DFT results

| compound | case | theory | enthalpy of mixing from the two-dimensional end members Hf2PS2Cl and Hf2PSe2Cl of the same structure type [meV/atom] |
|---|---|---|---|
| Hf2PSeSCl | 2D form | PBEsol | -0.931 |